First-principles data

When an O atom (bonded to 3 Zr at 1.96 to 2.18 Å; 3.3 Å from the defect's centre; 1.5 Å into the amorphous ZrO2 from the interface) at an O vacancy (charge +1; spin moment 1 μB; 2.8 Å into the amorphous ZrO2 from the interface) in a stack of amorphous SiO<sub>2</sub> with an amorphous ZrO<sub>2</sub> overlayer is calculated with HSE06 ΔSCF (remark: atoms' shifts narrowly missed their lab check; one small model of the interface; the mean of any spin-split line; includes a wider rearrangement of the stack; atoms move off their sites), the O 1s core-level shift with respect to the mean binding energy in the interior of a-ZrO<sub>2</sub> without the defect is 0.24 eV.
When a Zn atom (bonded to 4 O; 3.75 Å from the defect) at interstitial H (charge -1; as H on metal; nearest metals Ga at 1.5 Å, In at 2.3 Å, Ga at 3.4 Å, Ga at 3.7 Å and Zn at 3.8 Å) in amorphous oxide with a metal composition of In:Ga:Zn = 3:2:1 is calculated with r²SCAN (remark: not checked against measurements; a learned potential made the glass; usually not the lowest form at this charge; includes a lasting rearrangement of the glass; without the cell's charged background, about 0.2 eV higher per unit of positive charge; with the core hole its sign may differ), the Zn 1s binding energy shift in the initial-state approximation, relative to the Zn mean in the pristine film is -0.06 eV and the change in the atom's initial-state Zn 1s binding energy on introducing the defect is 0.33 eV.
We ran ωB97M-V//r2SCAN+rVV10 on the reaction Sn* + 4 F* + Ga(NMe2)3(g) → Sn vacancy + SnF3(NMe2)(g) + GaF(NMe2)2(g) at a top Sn atom (originally bonded to 5 O and 1 F) on fluorinated (110) surface of rutile SnO<sub>2</sub> bearing 9.3 F atoms per nm² (periodic surface cell, 1.29 nm² in area) (remark: r2SCAN+rVV10 missed its lab check on which materials etch; sensitive to the slab's thickness) and found that its energy change of the overall reaction per etched atom is 5.57 eV.
We ran HSE on a regular Al–O bond near the Al<sub>2</sub>O<sub>3</sub>/Si(001) interface (1.8 Å into the amorphous Al2O3 from interface 1, the upper (001) face of Si against Al2O3, total charge 0, reaction: Al-O + H2 → Al-H + H-O) (remark: one path at one site in one model; not checked against measurements) and found that its forward barrier height is 1.38 eV, its activation energy of the reverse reaction is 0.56 eV and its energy of the final state relative to the initial state is 0.81 eV.
When the first transition state in the aqueous cleavage of the Si-Sb bond of Si(OH)3-SbH2 (a cluster model of antimony-doped silicon) by HF2⁻ (3 further explicit waters, etchant at 1 mol/L, associative path; at this point: Si-F forms) is calculated with ωB97M-V/SMD//B3LYP-D4, the Wiberg bond index of the Si–Sb bond to the leaving group is 0.89, the IAO-derived charge of the silicon center is 1.54 e, the net atomic charge of the leaving Sb from IAO population analysis is 0.09 e and the Si-F WBO (bond being formed) is 0.18.
When an ordered monolayer of the thiol C6HF5S (R-SH → RS* + ½ H2, R = pentafluorophenyl) on bare Ni(111) (3.21 molecules per nm², 2 per cell) is calculated with r2SCAN+rVV10 on rev-vdW-DF2 geometries (remark: not checked against measurements; uncertain by about 0.2 μB), the spin moment change Δm<sub>s</sub> of the FM slab on coating is -0.6 μB per molecule.
When Zn migration by the interstitial mechanism in CaF2 [Fm-3m] (path: the lowest for long-range travel, charge 0) is calculated with GGA-PBEsol (remark: an unconfirmed saddle; not checked against measurements), the activation energy for migration is 1.15 eV, the migration volume (positive if pressure raises the barrier) is 1.7 Å^3, the strain derivative of the migration barrier for biaxial strain in the (001) plane (tensile positive), minimum over orientations is -27 meV/%, the highest slope of migration energy vs. tensile biaxial strain in the (001) plane among hop orientations is -6 meV/%, the minimum strain derivative of the migration barrier over orientations, uniaxial stress along [110] (tensile strain positive) is -39 meV/% and the maximum strain derivative of the migration barrier over orientations, uniaxial stress along [110] (tensile strain positive) is 36 meV/%.
When SiH<sub>3</sub>N(CH<sub>3</sub>)<sub>2</sub> adsorbed on Si-terminated RhSi(011) (MnP type, axes b < a < c) carrying 7.6 preadsorbed Cl per nm² (slab area 1.58 × 10⁻¹⁴ cm² per cell) is calculated with optB88-vdW//rev-vdW-DF2 (remark: the same calculation in rev-vdW-DF2 missed its lab check on clean surfaces; the layer rearranges into a higher form than its reference, and a lower one may exist), the ΔE<sub>ads</sub> (negative for stable adsorption) is -0.85 eV.
When the point defect Os<sub>N</sub> in Nb<sub>2</sub>N [P-31m] (energetically preferred site among the inequivalent ones) is calculated with r²SCAN, the net Bader charge of osmium is -1.82 e, the local magnetic moment on Os is 0 Bohr magnetons, the defect relaxation volume is 16.6 Å^3 and the shortest osmium-niobium distance is 2.33 Å.
When a Ga atom (bonded to 5 O at 1.87 to 2.04 Å) in a-In-Ga-O (cation ratio In:Ga = 3:1) (no defects, quench #7) is calculated with r2SCAN with semicore states (remark: such values missed their lab check; a learned potential made the glass), the C_Q(⁷¹Ga) is 23.6 MHz.
We ran r²SCAN on Ni_i in amorphous La<sub>2</sub>O<sub>3</sub> (charge state +1, ground-state site in each structural model, averaged over models) (remark: this method missed its lab check; a learned potential made the glass) and found that its NN distance around Ni is 1.86 Å.
When an O atom (bonded to 3 In and 1 Zn; 3.37 Å from the defect) at an O vacancy (charge +2; the missing O was bonded to 3 In and 1 Zn; nearest metals Zn at 2.1 Å, In at 2.3 Å, In at 2.4 Å, In at 2.6 Å and Ga at 3.8 Å) in amorphous In-Ga-Zn oxide (In:Ga:Zn = 3:1:1) is calculated with r²SCAN (remark: not checked against measurements; a learned potential made the glass; without the cell's charged background, about 0.2 eV higher per unit of positive charge; with the core hole its sign may differ), the O 1s binding energy shift in the initial-state approximation, relative to the O mean in the pristine film is 0.31 eV and the change in the atom's initial-state O 1s binding energy on introducing the defect is -0.07 eV.